DD-PBE0 on HSE06 geometries run on monoclinic HfO₂, Y_Hf-Y_Hf, charge -1, spin 1/2, about C1 symmetry, nucleus: Hf with 7 O at 2.05 to 2.21 Å, 2.09 Å from the atom with the most spin (remark: a lower, rearranged state exists) finished: net spin on the atom (in its Voronoi cell) = -0.017 electrons
DD-PBE0 on HSE06 geometries run on 4H-SiC, vanadium incorporated on the silicon sublattice next to chlorine incorporated on the carbon sublattice, 4H polytype, charge 0, spin 1, on the quasi-cubic site of C and the quasi-cubic site of Si, about Cs symmetry, nucleus: Si with 4 C at 1.84 to 1.90 Å, 3.17 Å from the atom with the most spin, mean of 2 alike finished: net spin on the atom (in its Voronoi cell) = 0.007 electrons